First-principles data

Crystal	System	Method	Remark	E_des of the etch product [eV]
chlorinated monoclinic HfO2(-111), with 9.2 Cl per nm²	reaction Hf(DME)* + 4 Cl* → Hf vacancy + HfCl4(DME)(g) (DME = 1,2-dimethoxyethane) at a top Hf atom (originally bonded to 4 O and 3 Cl), 1.31 nm² cell	RPBE//r2SCAN+rVV10	not checked against measurements; includes the strain of a crowded layer; may include a rearrangement of the surface	0.08
fivefold-coordinated site on the α-AlF3 (01-12) surface	reaction Al(acac)3* → Al vacancy + Al(acac)3(g) at a top Al atom (originally bonded to 5 F), 1.92 nm² cell	ωB97M-V//r2SCAN+rVV10	not checked against measurements; a state may be metastable	3.90